First-principles data

[binary-encounter-Bethe (BEB) theory on G0W0 levels//ωB97X-D3(BJ)] gaseous CH2FO, name: fluoromethoxy radical (remark: this method missed its lab check): peak total electron-impact ionisation cross-section = 5.14 Å²
[binary-encounter-Bethe (BEB) theory on Hartree-Fock orbitals with an ωB97M-V threshold] gaseous Co(NO), name: nitrosylcobalt (remark: not checked against measurements; its ionization threshold is unsure; Hartree-Fock's electronic state differs from DFT's, so it's rougher; a ground state's spin is unsure; spin-contaminated; lacks the spin-orbit correction): peak total electron-impact ionisation cross-section = 6.86 Å²
[binary-encounter-Bethe (BEB) theory on Hartree-Fock orbitals with an ωB97M-V threshold] gaseous GeCl2(PH3), name: dichloro(phosphine)germanium (remark: this method missed its lab check): peak total electron-impact ionisation cross-section = 14.6 Å²
[binary-encounter-Bethe (BEB) theory on G0W0 levels//ωB97X-D3(BJ)] gaseous Ir(NH2)3, name: triamidoiridium (remark: not checked against measurements): peak total electron-impact ionisation cross-section = 17.4 Å², electron energy at the peak of the ionisation cross section = 70 eV
[binary-encounter-Bethe (BEB) theory on Hartree-Fock orbitals with an ωB97M-V threshold] gaseous InCl(NEtMe), name: chloro(ethylmethylamido)indium (remark: this method missed its lab check): peak total electron-impact ionisation cross-section = 17.4 Å²
[binary-encounter-Bethe (BEB) theory on G0W0 levels//ωB97X-D3(BJ)] gaseous CH3CO, name: acetyl radical (remark: this method missed its lab check): peak total electron-impact ionisation cross-section = 6.19 Å²
[binary-encounter-Bethe (BEB) theory on G0W0 levels//ωB97X-D3(BJ)] gaseous MnO3, name: manganese trioxide (remark: not checked against measurements): peak total electron-impact ionisation cross-section = 7.59 Å², electron energy at the peak of the ionisation cross section = 105 eV
[binary-encounter-Bethe (BEB) theory on G0W0 levels//ωB97X-D3(BJ)] gaseous CoF2, name: cobalt difluoride (remark: not checked against measurements): peak total electron-impact ionisation cross-section = 5.96 Å², electron energy at the peak of the ionisation cross section = 122 eV
[binary-encounter-Bethe (BEB) theory on Hartree-Fock orbitals with an ωB97M-V threshold] gaseous SiEtF, name: ethylfluorosilicon (remark: this method missed its lab check): peak total electron-impact ionisation cross-section = 9.48 Å²
[binary-encounter-Bethe (BEB) theory on G0W0 levels//ωB97X-D3(BJ)] gaseous RuHCl, name: chlorohydridoruthenium (remark: not checked against measurements; a ground state's spin is unsure): peak total electron-impact ionisation cross-section = 9.76 Å², electron energy at the peak of the ionisation cross section = 70 eV
[binary-encounter-Bethe (BEB) theory on G0W0 levels//ωB97X-D3(BJ)] gaseous PCl2, name: phosphorus dichloride (remark: this method missed its lab check): peak total electron-impact ionisation cross-section = 10.4 Å²
[binary-encounter-Bethe (BEB) theory on Hartree-Fock orbitals with an ωB97M-V threshold] gaseous BH3(PMe3), name: trihydrido(trimethylphosphine)boron (remark: this method missed its lab check): peak total electron-impact ionisation cross-section = 15.0 Å²
[binary-encounter-Bethe (BEB) theory on Hartree-Fock orbitals with an ωB97M-V threshold] gaseous Ga(NEt2)3, name: tris(diethylamido)gallium (remark: this method missed its lab check): peak total electron-impact ionisation cross-section = 41.0 Å²
[binary-encounter-Bethe (BEB) theory on G0W0 levels//ωB97X-D3(BJ)] gaseous Si(NH2)(OMe)3, name: aminotrimethoxysilane (remark: this method missed its lab check): peak total electron-impact ionisation cross-section = 19.8 Å²
[binary-encounter-Bethe (BEB) theory on G0W0 levels//ωB97X-D3(BJ)] gaseous SnH2(NMe3), name: dihydrido(trimethylamine)tin (remark: this method missed its lab check): peak total electron-impact ionisation cross-section = 17.2 Å²
[binary-encounter-Bethe (BEB) theory on Hartree-Fock orbitals with an ωB97M-V threshold] gaseous SiH(NH2)3, name: triaminosilane (remark: this method missed its lab check): peak total electron-impact ionisation cross-section = 10.9 Å²